Simulation summary

- Langmuir–Hinshelwood step AlCl(a) + H(a) → Al(a) + HCl(a) on the (110) face of W: RPBE//rev-vdW-DF2 (remark: this method puts whole depositions too far uphill) reaction energy (each species adsorbed separately) 2.43 eV
- hydroxylated hexagonal La2O3(0001), with 10.0 OH per nm², surface O atom (bonded to 2 La, and to Hf of the adsorbate; 0.2 Å below the adsorbate-free surface's top heavy atom; one of 2 alike) beside the adsorbed product of the step O-H* + O-Hf(NEtMe)3* → (O)2Hf(NEtMe)2* + HNEtMe (earlier: Hf(NEtMe)4 binds at O-H and loses NEtMe as HNEtMe), coverage 0.83 per nm²: r2SCAN on r2SCAN+rVV10 geometries (remark: one of several forms of this termination; the surface is metastable, as it has a lower form; the product may have lower forms) Bader charge of O (ground state) -1.31 e, range of the initial-state O 1s shifts over the like atoms (highest less lowest) 0.17 eV
- gaseous Zr(OEt)4, name: tetraethoxozirconium: ωB97X-D3(BJ) Hirshfeld charge on the Zr atom 0.84 e, Hirshfeld charge on each ethoxo ligand -0.21 e
- hydroxylated monoclinic HfO2(-111), with 2.3 terminal OH and 2.3 bridging OH per nm², surface Hf atom (bonded to 6 O, and to Cl of the adsorbate; 1.9 Å below the adsorbate-free surface's top heavy atom; one of 2 alike) beside intact adsorbed BCl3, coverage 0.76 per nm²: PBEsol ΔSCF on r2SCAN+rVV10 geometries (remark: its lab check passed, but had no case like this; its calibration, in a metal, may not carry over; a bond of the surface opens; less sure for a transition metal in a compound) core-level Hf 4f7/2 binding energy (from the vacuum level of the adsorbate-free surface, calibrated to one measured line) 21.04 eV
- wurtzite-type AlN with zinc substituted on 8.33% and titanium on 8.33% of the cation sites, (0001) thin film under -2% biaxial strain, one quasirandom Al40Zn4Ti4N48 supercell, monodomain state: PBEsol (remark: not checked against measurements) piezoelectric constant e33 1.36 C/m², piezoelectric constant e31 -0.74 C/m², piezoelectric constant e15 -0.43 C/m², piezoelectric constant e31,f of a clamped film -1.19 C/m²
- Si(100)-(2×1):F with one F on each dimer atom, etch step (*Ge)(*Si)(*SiF)SiF + F2(g) → (*Ge)(*Si)SiF2 + *SiF2 (F2 breaking the Si-Si dimer bond; Ge in place of one of the site's Si neighbours), 1.18 nm² supercell: ωB97M-V//r2SCAN+rVV10 (remark: not checked against measurements) reaction energy (from the separated reactants to the product) -8.65 eV
- CH3C(O)CHCCHCH* → CH3C(O)CHCCHC* + H* on Ir(111): r2SCAN+rVV10//rev-vdW-DF2 (remark: not checked against measurements) reaction energy (each species adsorbed separately) 0.01 eV
- zinc-blende GeSi, niobium dopant on a germanium site, ordered model, q = +1, Nb relaxed off-site, without phonon–carrier scattering, n_def = 1×10²⁰ cm⁻³: r2SCAN + T-matrix and Boltzmann transport (remark: this method missed its lab check on dopants that give free carriers; the real, disordered material conducts heat much less well) reduction of the lattice thermal conductivity at 300 K 65 %, added thermal resistivity at 300 K 15 m K/kW